Crystal & Symmetry & System & experiment & Theory & Remark & Result \\
\hline
Cr3Si-type Ti$_{3}$Pt & - & biaxial ε$_{∥}$ = -2%, (111) plane & - & HSEsol+SOC & - & density of states within about 0.2 eV of the Fermi energy 0.788 states/eV per atom; strain energy E$_{s}$ 9.368 meV atom⁻¹; ⟨σ$_{∥}$⟩ (tension positive) -5.346 GPa \\
AlNiCu$_{2}$ & Pmm2 & constrained to the IrNiCu$_{2}$ lattice & - & BLYP & - & density of states within about 0.2 eV of the Fermi energy 0.444 states/eV per atom; average electron speed at the Fermi level 5.734 10⁵ m/s \\
Ta2Si & I4/mcm & - & - & PBEsol & - & density of states within about 0.2 eV of the Fermi energy 0.559 states/eV per atom; G$_{H}$ 115.9 GPa; polycrystalline Young's modulus (Hill) 297.5 GPa; C11 355.0 GPa; C12 179.4 GPa; C13 158.8 GPa \\
Ti$_{3}$WRu$_{4}$ & P4/mmm & - & - & HISS & - & density of states within about 0.2 eV of the Fermi energy 0.292 states/eV per atom \\
In$_{2}$GeO & R$\bar{3}$m & - & - & LDA & doubtful & density of states within about 0.2 eV of the Fermi energy 0.304 states/eV per atom \\
BaCuSn & Imm2 & constrained to the BaAgSn lattice & - & r2SCAN & - & density of states within about 0.2 eV of the Fermi energy 0.220 states/eV per atom; direction-averaged Drude plasma frequency 1.599 eV; ρ × λ (directional average) 87.04 10⁻¹⁶ Ω m² \\
MoRh$_{2}$Al & P4/mmm & - & - & r²SCAN+rVV10+SOC & - & density of states within about 0.2 eV of the Fermi energy 0.331 states/eV per atom; average electron speed at the Fermi level 5.828 10⁵ m/s \\
Ba$_{2}$GeAl & R3m & - & - & vdW-DF3-opt2 & - & density of states within about 0.2 eV of the Fermi energy 0.880 states/eV per atom; average electron speed at the Fermi level 2.985 10⁵ m/s \\
Ca$_{2}$PdAl$_{3}$ & R$\bar{3}$m & - & - & r²SCAN+SOC & - & density of states within about 0.2 eV of the Fermi energy 0.448 states/eV per atom \\
Au3Ag2 & I4/mmm & - & - & mBEEF & doubtful & density of states within about 0.2 eV of the Fermi energy 0.225 states/eV per atom \\
BaCu & Cmcm & on the lattice of BaZn & - & HSE06 & - & density of states within about 0.2 eV of the Fermi energy 0.741 states/eV per atom; average electron speed at the Fermi level 4.123 10⁵ m/s \\
HfIn$_{2}$Al & I$\bar{4}$m2 & - & - & LAK & - & density of states within about 0.2 eV of the Fermi energy 0.314 states/eV per atom; average electron speed at the Fermi level 7.251 10⁵ m/s \\
Hg$_{4}$S$_{3}$Se & I4/mmm & constrained to the Cd$_{4}$S$_{3}$Se lattice & - & mBEEF & - & density of states within about 0.2 eV of the Fermi energy 0.449 states/eV per atom \\
Nb$_{2}$TiMo & Cmm2 & constrained to the Nb$_{2}$WMo lattice & - & SCAN & - & density of states within about 0.2 eV of the Fermi energy 1.256 states/eV per atom; average electron speed at the Fermi level 3.546 10⁵ m/s \\
FeTe & P63/mmc & on the lattice of PdTe & unstrained FeTe (P4/nmm): ordered moment = 2.3 μB (for Fe, approximate) & r²SCAN-L & - & density of states within about 0.2 eV of the Fermi energy 1.943 states/eV per atom; average electron speed at the Fermi level 1.719 10⁵ m/s; degree of spin polarisation around E$_{F}$ -66.98 %; max. atomic spin moment m$_{s}$ 2.891 Bohr magnetons \\
Pb$_{2}$SiGe$_{3}$ & Cm & under 6 GPa & - & mBEEF & - & density of states within about 0.2 eV of the Fermi energy 0.047 states/eV per atom \\
Pd$_{2}$CuSn & I4/mmm & biaxial ε$_{∥}$ = -4.5%, (010) plane & - & WC & - & density of states within about 0.2 eV of the Fermi energy 0.332 states/eV per atom; average electron speed at the Fermi level 9.254 10⁵ m/s \\
BaAu$_{2}$Sn$_{2}$ & I4/mmm & applied [110]–[001] shear of +1.5% & - & SCAN & - & density of states within about 0.2 eV of the Fermi energy 0.423 states/eV per atom \\
Ru$_{2}$Si$_{3}$ & I4/mmm & - & - & LDA & - & density of states within about 0.2 eV of the Fermi energy 0.889 states/eV per atom; max. atomic spin moment m$_{s}$ 0.000 Bohr magnetons \\
BaAgO$_{2}$ & Cmmm & - & - & PBEsol & - & density of states within about 0.2 eV of the Fermi energy 0.461 states/eV per atom \\
Ti3Ge & Pm-3m & - & - & r2SCAN & - & density of states within about 0.2 eV of the Fermi energy 1.078 states/eV per atom; average electron speed at the Fermi level 2.577 10⁵ m/s; direction-averaged Drude plasma frequency 3.478 eV; ρ × λ (directional average) 13.54 10⁻¹⁶ Ω m² \\
PtNiCuAl$_{3}$ & P4mm & - & - & optB88-vdW & - & density of states within about 0.2 eV of the Fermi energy 0.305 states/eV per atom \\
In2Ga3AsBi4 & Imm2 & - & - & r2SCAN & - & density of states within about 0.2 eV of the Fermi energy 0.074 states/eV per atom \\
WCu & P6$_{3}$/mmc & - & - & r²SCAN+SOC & - & density of states within about 0.2 eV of the Fermi energy 0.993 states/eV per atom; average electron speed at the Fermi level 2.721 10⁵ m/s \\